Computed values

AlScSr2Te5 [Cmc2_1, orthorhombic] | r2SCAN+rVV10 | electron effective mass for density of states calculations 0.78 m₀ | effective density of states at the conduction band edge at 300 K 1.7e+19 per cm³ | energy separation between the two lowest conduction bands 0.15 eV | valence-band hole effective mass 0.91 m₀ | hole DOS mass mdh 1.0 m₀ | NV (300 K) 2.6e+19 per cm³
Nb5O12F [Pmma, orthorhombic] | r²SCAN | electron effective mass for density of states calculations 1.5 m₀ | effective density of states at the conduction band edge at 300 K 4.6e+19 per cm³ | energy separation between the two lowest conduction bands 0.00 eV | valence-band hole effective mass 2.8 m₀ | hole DOS mass mdh 3.8 m₀ | NV (300 K) 1.9e+20 per cm³